Calculated properties

formula; space group; case; method; remark; highest zone-center phonon frequency [cm⁻¹]
Ag2SnSe2Te; Cmc21; -; r²SCAN; without LO-TO splitting; 240
rhombohedral Al3As3GaSb; R3m, No. 160; -; PBEsol; without LO-TO splitting; 361
Au5Ag; Cmmm; -; EAM (force field); without LO-TO splitting; 143
monoclinic CsF6Ge2K; Pm, No. 6; -; r²SCAN; without LO-TO splitting; 566
BeCdSe2; Cm; at 0.5 GPa; r²SCAN; without LO-TO splitting; 500
tetragonal GeMn2Rh; P4/mmm, No. 123; -; PET-OMat-S (machine-learned potential); without LO-TO splitting; 273
CoGe; Pnma; -1% biaxial strain in the (010) plane; PET-OMAD-S (machine-learned potential); without LO-TO splitting; 302
rhombohedral SSe3Sn5Te; R3m, No. 160; +1.5% uniaxial strain along [0001]; PBEsol; without LO-TO splitting; 197
trigonal GeHgS; P3m1, No. 156; +1.2% biaxial strain in the (0001) plane; rVV10; without LO-TO splitting; 332
monoclinic ClH2LuS2; P2_1/m, No. 11; -; HSE06; without LO-TO splitting; 2710
Cd2SiO4; C2/m; -; HSE06; without LO-TO splitting; 802
AgPtCu; P4/nmm; -; PBEsol; without LO-TO splitting; 243
Ti2VGeSi5; C2; -; PET-MAD-S 1.6 (machine-learned potential); without LO-TO splitting; 381
tetragonal Hf2Si; I4/mcm, No. 140; +1% uniaxial strain along [110]; PBEsol; without LO-TO splitting; 355
tetragonal Ge2Nb2TaTi; P4mm, No. 99; -; SevenNet-0 (machine-learned potential); without LO-TO splitting; 267
tetragonal Hf3O8Sn; I-42m, No. 121; -; r²SCAN; without LO-TO splitting; 728
triclinic FeN4; P-1, No. 2; -; PET-OMat-S (machine-learned potential); without LO-TO splitting; 1114
tetragonal Ca2F6Mg; I4/mmm, No. 139; -; PET-MAD-S 1.6 (machine-learned potential); without LO-TO splitting; 651
cubic AlCoLiV; F-43m, No. 216; -; PBEsol; without LO-TO splitting; 532
ScAuAg; I4mm; +1% uniaxial strain along [110]; HSE06; without LO-TO splitting; 218
tetragonal CN2Zn; I-42d, No. 122; at 2 GPa; HSE06; without LO-TO splitting; 2150
SbBr3; P-1; at 4 GPa; rVV10; without LO-TO splitting; 199
monoclinic Sn3Zn7; C2/m, No. 12; -; r²SCAN; "doubtful: it relaxed to a cell whose proportions differ from the given one's by over 8%; without LO-TO splitting"; 221
rhombohedral Fe2MnNi; R-3m, No. 166; -; MEAM (force field); without LO-TO splitting; 259